Simulation summary

According to r2SCAN molecular dynamics, the recoil ejection of F from the surface of F-modified Al(110) (13.3 F nm⁻² added to the bare surface) (T = 0 K, cell area A = 0.90 nm², E_recoil = 9.392 eV, outward and ⊥ surface, outermost F bound to 1 surface Al, single trajectory) has a local magnetic moment in the atomic spheres of the F at 5.65 fs of 0.00 μB, a local magnetic moment in the atomic spheres of the F at 11.98 fs of 0.00 μB, a local magnetic moment in the atomic spheres of the F at 18.04 fs of 0.00 μB, a local magnetic moment in the atomic spheres of the F at 26.5 fs of 0.28 μB, a local magnetic moment in the atomic spheres of the F at 36.17 fs of 0.38 μB and a local magnetic moment in the atomic spheres of the F at 48.54 fs of 0.40 μB.